Simulation summary

Calculations on rhombohedral MgCd3S2Te2 [R3m] with PBE (remark: doubtful: the gap is so narrow that the bands may be inverted) yield a harmonic average of the effective mass of holes over crystal directions of 0.228 m_0.

Calculations on a sheet of tetragonal SnCuO2 [P4mm] (4-layer) with LDA (remark: doubtful) yield a work function Φ of 5.2 eV.

With PET-OMat-S (machine-learned potential), we obtain for orthorhombic FeNi3Si2 [Amm2] a B_0 of 176 GPa.

With r2SCAN, we obtain for hexagonal CaAgAs (11-20) [P63/mmc] (8.8 Å thick film) a mean nearest-neighbour (NN) spacing of 2.694 Å, an extent of the slab's atomic coordinates along the surface normal of 6.816 Å and a separation of the closest pair of atoms of 2.530 Å.